DFT results

Within HSE, a Si dangling bond (backed by two Si and one Ge) near the interface of SiO2 on Si0.5Ge0.5(001) strained to Si (0.8 Å into the Si0.5Ge0.5 from interface 2, total charge 0, reaction: Si• + HF → Si-F + H) (remark: one path at one site in one model; the bonds that change differ from those named; not checked against measurements) is found to have an asymptotic reaction energy (separated reactants to separated products) of 0.44 eV.

a Ge dangling bond (backed by two Ge and one O) near the interface of SiO2 on Ge(001) (0.6 Å into the Ge from interface 1, total charge 0, reaction: Ge• + HF → Ge-F + H) was studied in LC-ωPBE (remark: one path at one site in one model; not checked against measurements), where its asymptotic reaction energy (separated reactants to separated products) equals 0.71 eV.

a dangling bond of Si3≡Si• type near the Si(001)/HfSiO₄ interface (0.6 Å into the Si from interface 1, the upper (001) face of Si against HfSiO4, total charge 0, reaction: Si• + H2 → Si-H + H) was studied in HSE (remark: one path at one site in one model; this method missed its lab check), where its asymptotic reaction energy (separated reactants to separated products) equals 1.11 eV.